Computed values

Zr3RhCu2Al3 (space group P31m), neutral missing Al atom, vs. pure elements, 27 atoms/cell by AM05 (remark: doubtful: it includes the strain energy of another functional's geometry) → E_form 3.21 eV
ScRhCoSi2(100) (space group I-4m2), 3.8 Å slab by PET-OMat-S (machine-learned potential) → γ_surf 1.88 J m-2
Ga4Al4Te3Se5 (space group P3m1), As substituting for Te (site 1 of 3), substitution level 1/9 by HISS (remark: doubtful: the run may have ended in a false, metastable or unconverged electronic or spin state) → theoretical widest gap in the density of states around E_F 1.221 eV, theoretical HOMO-LUMO gap 0.000 eV, M_tot per cell 0.278 μ_B, largest on-site spin moment 0.046 μ_B
full-Heusler TiMn2Ge(110) (space group Fm-3m), 8.2 Å slab by vdW-DF-cx (remark: doubtful: it includes the strain energy of another functional's geometry) → γ_surf 2.49 J m-2